First-principles data

At the r2SCAN+rVV10 level, C15H6CuN7S (Pmn21) shows an electron density of states mass of 3.1 m_e, an effective density of conduction states at 300 K of 1.4e+20 per cm³, a distance to the next conduction band of 0.00 eV, a hole mass of 2.0 m_e, a hole density of states mass of 5.3 m_e and an effective density of valence states at 300 K of 3.1e+20 per cm³.

At the r2SCAN+U level, orthorhombic Mg14AlCrO16 (Pmmm) shows an electron density of states mass of 0.73 m_e, an effective density of conduction states at 300 K of 1.6e+19 per cm³, a distance to the next conduction band of its spin of 2.03 eV, a hole mass of 9.0 m_e, a hole density of states mass of 11 m_e and an effective density of valence states at 300 K of 9e+20 per cm³.

At the r2SCAN+rVV10 level, monoclinic Tl3Nd2AcTe6 (C2/m) shows an electron density of states mass of 1.6 m_e, an effective density of conduction states at 300 K of 4.9e+19 per cm³, a distance to the next conduction band of 0.13 eV, a hole mass of 0.25 m_e, a hole density of states mass of 0.24 m_e and an effective density of valence states at 300 K of 3e+18 per cm³.

At the r2SCAN+rVV10 level, In2PoS4 (I4/m) shows an electron density of states mass of 0.83 m_e, an effective density of conduction states at 300 K of 1.9e+19 per cm³, a distance to the next conduction band of 0.97 eV, a hole mass of 1.9 m_e, a hole density of states mass of 4.9 m_e and an effective density of valence states at 300 K of 2.7e+20 per cm³.